DFT results

unimolecular decomposition of SiFClBr2(g) to SiClBr2(g) and F(g) by CCSD(T)//ωB97X-D3(BJ) (remark: not checked against measurements) -> BDE at 0 K 6.52 eV
the gas-phase dissociation Ir(OMe) → Ir + OCH3 by CCSD(T)//ωB97X-D3(BJ) (remark: not checked against measurements) -> BDE at 0 K 2.90 eV
gas-phase dissociation InMe(OEt) → In(OEt) + CH3 by r2SCAN-D4//ωB97X-D3(BJ) (remark: not checked against measurements) -> BDE at 0 K 0.64 eV
unimolecular decomposition of CHBr2(g) to CBr2(g) and H(g) by ωB97M-V//ωB97X-D3(BJ) (remark: not checked against measurements) -> BDE at 0 K 3.72 eV
unimolecular decomposition of AlCl(OH)2(g) to Al(OH)2(g) and Cl(g) by B2GP-PLYP-D3(BJ)//ωB97X-D3(BJ) (remark: not checked against measurements) -> BDE at 0 K 5.05 eV
unimolecular decomposition of PCl2Br(g) to PClBr(g) and Cl(g) by CCSD(T)//ωB97X-D3(BJ) (remark: not checked against measurements) -> BDE at 0 K 3.19 eV
unimolecular decomposition of SnH3Br(g) to SnH3(g) and Br(g) by PBE0-D3(BJ)//ωB97X-D3(BJ) (remark: not checked against measurements) -> BDE at 0 K 3.39 eV
the gas-phase dissociation Hf(OMe)3(SMe) → Hf(OMe)2(SMe) + OCH3 by r2SCAN-D4//ωB97X-D3(BJ) (remark: not checked against measurements) -> BDE at 0 K 4.97 eV
gas-phase dissociation AlMe2(PH3) → AlMe(PH3) + CH3 by r2SCAN-D4//ωB97X-D3(BJ) (remark: not checked against measurements) -> BDE at 0 K 2.37 eV
the gas-phase dissociation SiF4(thf) → SiF3(thf) + F, thf: tetrahydrofuran by r2SCAN-D4//ωB97X-D3(BJ) (remark: not checked against measurements) -> BDE at 0 K 6.70 eV
gas-phase dissociation BHMeCl → BHMe + Cl by ωB97M-V//ωB97X-D3(BJ) (remark: not checked against measurements) -> BDE at 0 K 5.42 eV
NF + NF dissociation channel of the isolated N2F2 molecule, parent molecule: difluorodiazene by PBE0-D3(BJ)//ωB97X-D3(BJ) (remark: not checked against measurements) -> BDE at 0 K 3.74 eV
the gas-phase dissociation HfMeCl3 → HfCl3 + CH3 by r2SCAN-D4//ωB97X-D3(BJ) (remark: not checked against measurements) -> BDE at 0 K 3.20 eV
gas-phase dissociation Ru(Me-amd)(CO)2 → Ru(CO)2 + Me-amd, Me-amd: N,N'-dimethylacetamidinato by B2GP-PLYP-D3(BJ)//ωB97X-D3(BJ) (remark: not checked against measurements) -> BDE at 0 K 4.03 eV
gas-phase dissociation GeMe2(vinyl) → GeMe2 + C2H3 by r2SCAN-D4//ωB97X-D3(BJ) (remark: not checked against measurements; a structure keeps a stray imaginary mode) -> BDE at 0 K 2.48 eV
unimolecular decomposition of C2H3(g) to C2H2(g) and H(g), parent molecule: vinyl radical by PBE0-D3(BJ)//ωB97X-D3(BJ) (remark: not checked against measurements) -> BDE at 0 K 1.72 eV
reaction TeBr(NH2)(g) → TeBr(g) + NH2(g) by CCSD(T)//ωB97X-D3(BJ) (remark: not checked against measurements) -> BDE at 0 K 2.30 eV
gas-phase dissociation Ru(allyl)2 → Ru(allyl) + allyl by CCSD(T)//ωB97X-D3(BJ) (remark: not checked against measurements; a ground state's spin is unsure) -> BDE at 0 K 3.38 eV
TeS → Te + S (gas phase) by r2SCAN-D4//ωB97X-D3(BJ) (remark: not checked against measurements) -> BDE at 0 K 3.52 eV
unimolecular decomposition of SeCl(NH2)(g) to Se(NH2)(g) and Cl(g) by r2SCAN-D4//ωB97X-D3(BJ) (remark: not checked against measurements) -> BDE at 0 K 2.60 eV
gas-phase dissociation MnMe(CO)2 → Mn(CO)2 + CH3 by PBE0-D3(BJ)//ωB97X-D3(BJ) (remark: not checked against measurements) -> BDE at 0 K 2.04 eV
unimolecular decomposition of ZnCl(OCH2CF3)(g) to Zn(OCH2CF3)(g) and Cl(g) by PBE0-D3(BJ)//ωB97X-D3(BJ) (remark: not checked against measurements) -> BDE at 0 K 4.38 eV
the gas-phase dissociation Zn(allyl) → Zn + allyl by r2SCAN-D4//ωB97X-D3(BJ) (remark: not checked against measurements) -> BDE at 0 K 0.11 eV
the gas-phase dissociation GaH(OiPr) → Ga(OiPr) + H by B2GP-PLYP-D3(BJ)//ωB97X-D3(BJ) (remark: not checked against measurements) -> BDE at 0 K 0.97 eV